Calculated properties

We ran hybrid DFT (HSE06) on an unsaturated bond on a Si atom bonded to three other Si atoms, close to the interface of HfO2 on Si(001) (0.7 Å into the Si from interface 2, the lower (001) face of Si against HfO2, total charge 0, reaction: Si• + HF → Si-F + H) (remark: one path at one site in one model; the released atom ends up bonded, not free; the reactants have a lower arrangement; a carrier stays in the bands, so the reacting atoms have another charge; not checked against measurements) and found that its reaction energy ΔE_r (E_FS − E_IS) is -0.87 eV.

We ran r2SCAN+rVV10 on an O vacancy near the interface of SiO2 on the polar faces of 4H-SiC (3.5 Å into the amorphous SiO2 from interface 1, the Si face, (0001), of 4H-SiC against SiO2, total charge 0, reaction: Si-Si + a free H atom → Si• + H-Si, or a bridge of H) (remark: one path at one site in one model; the start is hardly a minimum; the reactants have a lower arrangement; the products have a lower arrangement; not checked against measurements) and found that its reaction energy ΔE_r (E_FS − E_IS) is -1.99 eV.